| Formula | System | Theory | Length of the new Ga-Br bond in the product [Å] |
|---|---|---|---|
| clean GaN(10-10) surface | etch step *Ga + *NH2 + HBr(g) → *Ga-Br + NH3(g) (HBr turning NH2 into NH3; once the site has reacted with 2 HBr), A_cell = 0.99 nm² | r2SCAN+rVV10 | 2.42 |
| clean GaAs(110) surface | etch step *Ga + *AsH2 + HBr(g) → *Ga-Br + AsH3(g) (HBr turning AsH2 into AsH3; once the site has reacted with 2 HBr), A_cell = 1.35 nm² | r2SCAN+rVV10 | 2.36 |